Calculated properties

bromellite (beryllia), Gd incorporated on the Be sublattice by G0W0 from r2SCAN + r2SCAN relaxation energies (remark: an unsure finite-size correction; the host's gap may be too narrow; the carriers probably lie mostly on the host's atoms; not converged with the cell's size; not checked against measurements; 4f levels left out) -> transition level above valence band (-2/-3) 9.84 eV
rutile GeO2 (P42/mnm), Ir on Ge's site, net spin 2 μB at charge +1 and 1 μB at charge 0 by DD-r2SCAN -> transition level above valence band (+1/0) 1.93 eV, transition level below conduction band (+1/0) 3.07 eV
Ti on W's site in free-standing monolayer WS2 (2H) under 2% biaxial compression by r2SCAN+rVV10+SOC (remark: such values missed their lab check) -> transition level above valence band (0/-1) 0.56 eV, transition level below conduction band (0/-1) 1.20 eV, transition level relative to the vacuum level (0/-1) -5.09 eV, transition level above valence band (-1/-2) 1.50 eV, transition level below conduction band (-1/-2) 0.26 eV, transition level relative to the vacuum level (-1/-2) -4.15 eV
diamond cubic Si (Fd-3m), C on Si's site next to Te on Si's site, in its lowest form at each charge by DFT-HSE06 -> transition level above valence band (+1/0) 0.51 eV, pressure coefficient of the transition level's height above the valence band (+1/0) -10 meV/GPa, pressure coefficient of the transition level's depth below the conduction band (+1/0) -8 meV/GPa
zinc-blende cadmium telluride (No. 216), Bi incorporated on the Te sublattice by r2SCAN+rVV10 with HSE06 band edges + a polaron self-interaction correction (remark: spin-orbit coupling matters here, and is left out; may be too deep; a charge may not be stable; this method missed its lab check) -> transition level above valence band (0/-1) 0.70 eV, transition level below conduction band (0/-1) 0.87 eV [experiment: CdTe (F-43m): defect level above the valence band = 0.3 eV (single crystal, for Bi, acceptor, presumed Bi on Te site), defect level above the valence band = 0.3 eV (single crystal, for Bi, acceptor, presumed Te site)]
an extra In atom in amorphous La2Si2O7, mean over cells' lowest sites by PBEsol on r2SCAN geometries (remark: not checked against measurements; a learned potential made the glass) -> transition level above valence band (+3/+1) 1.77 eV, transition level above valence band (+1/0) 3.59 eV
anatase titania (No. 141), Cr incorporated on the Ti sublattice, total spin moment of 2 μB in the +2 charge state and 1 μB in the +1 charge state by DFT-r2SCAN (remark: the same atoms are lower as another defect; the spin is unsure; the host itself traps this carrier about as well; this method missed its lab check) -> transition level above valence band (+2/+1) 0.04 eV, transition level below conduction band (+2/+1) 2.49 eV
OH on S's site in free-standing monolayer SnS (puckered) by r2SCAN+rVV10 (remark: such values missed their lab check) -> transition level above valence band (+1/-1) 1.19 eV, transition level below conduction band (+1/-1) 0.68 eV, transition level relative to the vacuum level (+1/-1) -3.76 eV
extra Sc atom in amorphous sp²-bonded BN, mean over the most stable site of each cell by PBEsol on r2SCAN geometries (remark: not checked against measurements; the glass is a bond-switching model; the guest binds to a flaw of the glass in some cells; an electronic state is unsure; charge or spin leaves the guest in some cells; this method may prefer other sites; inside a band) -> transition level above valence band (+2/+1) -0.24 eV
hexagonal gallium(III) nitride, Fe–H complex (Fe_Ga–H_i), overall spin moment 5 μB when the defect charge is +1, 4 μB when it is 0, metastable arrangement when it is +1 by DD-r2SCAN -> transition level above valence band (+1/0) 1.34 eV, transition level below conduction band (+1/0) 2.35 eV
YAG (yttrium aluminum garnet), Re incorporated on the Y sublattice by DD-RSH-CAM (remark: spin-orbit coupling matters here, and is left out; less sure for a partly filled d or f shell; the host's gap may be too wide) -> transition level above valence band (+3/+2) 2.13 eV, transition level below conduction band (+3/+2) 5.95 eV, transition level above valence band (+2/+1) 3.29 eV, transition level below conduction band (+2/+1) 4.79 eV, transition level above valence band (+1/0) 5.07 eV, transition level below conduction band (+1/0) 3.01 eV
monoclinic hafnia, In–H complex (In_Hf–H_i), total spin moment of 1 μB in the +1 charge state and 0 μB in the 0 charge state by HISS (remark: the host itself traps this carrier about as well; this method missed its lab check) -> transition level above valence band (+1/0) 0.86 eV, transition level below conduction band (+1/0) 5.72 eV
InGaZnO4 (IGZO) (No. 10), Zn–vacancy complex (Zn_Ga–V_Ga), ordered-cation model, N↑ − N↓ equivalent to 3 μB at q = +1 and 2 μB at q = 0, q = +1 not in its lowest-energy configuration but a metastable one by DFT-r2SCAN (remark: the same atoms are lower as another defect; one charge would lose its carrier to a band; this method missed its lab check) -> transition level above valence band (+1/0) -0.02 eV, transition level below conduction band (+1/0) 1.81 eV
C (carbon) (No. 227), I on a lattice site by G0W0 from r2SCAN + r2SCAN relaxation energies (remark: the host's gap may be too narrow; not converged with the cell's size; not checked against measurements) -> transition level above valence band (+1/0) 3.58 eV
ordered Mg0.125Zn0.875Se (No. 216), P incorporated on the Mg sublattice, ordered phase of the alloy by DD-RSH-CAM -> transition level above valence band (+1/0) 2.02 eV, transition level below conduction band (+1/0) 1.18 eV, transition level above valence band (0/-1) 2.64 eV, transition level below conduction band (0/-1) 0.56 eV
luzonite-type Ga0.75Al0.25As, Mn incorporated on the Ga sublattice, ordered phase of the alloy by DFT-HSE06 (remark: not converged with the cell's size; less sure for a partly filled d or f shell; this method missed its lab check) -> transition level above valence band (0/-1) 0.00 eV, transition level below conduction band (0/-1) 1.67 eV
monoclinic zirconium dioxide (No. 14), N–Nb complex (N_O–Nb_Zr), energetically preferred configuration in each charge state by DD-r2SCAN (remark: its two charges lie on unlike sites or axes; not checked against measurements) -> transition level above valence band (0/-1) 4.65 eV, pressure coefficient of the transition level's height above the valence band (0/-1) 26 meV/GPa, pressure coefficient of the transition level's depth below the conduction band (0/-1) -24 meV/GPa
ordered AlSb0.5As0.5 (No. 115), Re incorporated on the Al sublattice, ordered phase of the alloy by r2SCAN+rVV10 with HSE06 band edges (remark: spin-orbit coupling matters here, and is left out; less sure for a partly filled d or f shell) -> transition level above valence band (+1/0) 0.55 eV, transition level below conduction band (+1/0) 0.79 eV
zinc-blende indium(III) antimonide, Be incorporated on the In sublattice by HSE06 + a hydrogenic model with r2SCAN's band mass (remark: an unsure finite-size correction; spin-orbit coupling matters here, and is left out; this method missed its lab check) -> transition level above valence band (0/-1) 0.02 eV, transition level below conduction band (0/-1) 0.35 eV
ordered In0.25Al0.75As (No. 215), Nb incorporated on the In sublattice, ordered phase of the alloy by r2SCAN with HSE06 band edges (remark: less sure for a partly filled d or f shell; a charge may not be stable) -> transition level above valence band (+2/+1) 0.26 eV, transition level below conduction band (+2/+1) 1.89 eV
Ta3N5 (tantalum(V) nitride) (No. 63), Re incorporated on the Ta sublattice, 8f site, 6-fold N coordination, ⟨d⟩ = 2.09 Å by r2SCAN with HSE06 band edges (remark: spin-orbit coupling matters here, and is left out; less sure for a partly filled d or f shell; a charge may not be stable) -> transition level above valence band (0/-1) 2.00 eV, transition level below conduction band (0/-1) 0.27 eV, transition level above valence band (-1/-2) 2.18 eV, transition level below conduction band (-1/-2) 0.09 eV
ordered ZnSe0.25S0.75 (No. 215), Sn incorporated on the S sublattice, ordered phase of the alloy by G0W0 from r2SCAN + r2SCAN relaxation energies (remark: a charge may not be stable; the host's gap may be too narrow; not converged with the cell's size; not checked against measurements) -> transition level above valence band (-1/-2) 3.07 eV
O_i defect in amorphous Ga-Zn oxide, cation ratio Ga:Zn = 1:1, at a site where it rests at charge 0 as a peroxide ion, with O bonded to Zn at 1.96 Å, Zn at 2.07 Å, and O bonded to Zn at 2.03 Å, Zn at 2.16 Å, Zn at 2.19 Å, Zn at 2.42 Å by DFT-HSE06 (remark: a learned potential made the glass; not checked against measurements, and a related check on crystals missed; one site in one model; may include the glass's own relaxation) -> transition level above valence band (0/-2) 1.18 eV
Si2N2O (disilicon dinitride oxide) (No. 36), P incorporated on the Si sublattice, overall spin moment 1 μB when the defect charge is -2, 0 μB when it is -3, metastable arrangement when it is -2 by DFT-r2SCAN (remark: it has rearranged away from the named sites; one charge is never the lowest (negative U); this method missed its lab check) -> transition level above valence band (-2/-3) 4.97 eV, transition level below conduction band (-2/-3) 0.66 eV
substitutional Si at the B site with an adjacent H adatom in a freestanding h-BN monolayer by r2SCAN+rVV10+SOC (remark: such values missed their lab check) -> transition level above valence band (+1/0) -1.68 eV, transition level relative to the vacuum level (+1/0) -7.72 eV
ordered Mg0.5Zn0.5Se (No. 115), F at an interstitial site, ordered phase of the alloy by DD-RSH-CAM (remark: a lower state may be missing; this method missed its lab check) -> transition level above valence band (+1/-1) 1.15 eV, transition level below conduction band (+1/-1) 2.60 eV
an extra Rh atom in amorphous GeSe, mean over cells' lowest sites by DFT-r2SCAN (remark: not checked against measurements; a learned potential made the glass; charge or spin leaves the guest in some cells) -> transition level above valence band (0/-1) 0.53 eV
ordered Hf0.5Zr0.5O2 (No. 7), N–Sr complex (N_O–Sr_Hf), chemically ordered alloy, most stable configuration at every charge state by DFT-HSE06 (remark: not checked against measurements) -> transition level above valence band (+2/+1) 1.59 eV, pressure coefficient of the transition level's height above the valence band (+2/+1) -22 meV/GPa, pressure coefficient of the transition level's depth below the conduction band (+2/+1) 33 meV/GPa
ZB gallium(III) arsenide, Ga–vacancy complex (Ga_As–V_As), overall spin moment 0 μB when the defect charge is +1, 1 μB when it is 0, metastable arrangement when it is 0 by DD-r2SCAN -> transition level above valence band (+1/0) 0.42 eV, transition level below conduction band (+1/0) 0.92 eV
substitutional Ta on the S site in freestanding 2H-MoS2 monolayer by rev-vdW-DF2 (remark: such values missed their lab check) -> transition level above valence band (+1/0) 1.01 eV, transition level below conduction band (+1/0) 0.72 eV, transition level relative to the vacuum level (+1/0) -5.15 eV, transition level above valence band (0/-1) 1.79 eV, transition level below conduction band (0/-1) -0.06 eV, transition level relative to the vacuum level (0/-1) -4.37 eV
cubic dysprosia, Ti at an interstitial site by DFT-HSE06 (remark: a lower state may be missing; not converged with the cell's size; less sure for a partly filled d or f shell; the host's gap may be too narrow; this method missed its lab check) -> transition level above valence band (+1/-1) 5.18 eV, transition level below conduction band (+1/-1) 0.28 eV
ordered In0.25Al0.75P (No. 215), Ni incorporated on the Al sublattice, ordered phase of the alloy by DFT-HSE06 (remark: less sure for a partly filled d or f shell; the host's gap may be too narrow; this method missed its lab check) -> transition level above valence band (0/-1) 0.59 eV, transition level below conduction band (0/-1) 1.81 eV, transition level above valence band (-1/-2) 2.07 eV, transition level below conduction band (-1/-2) 0.33 eV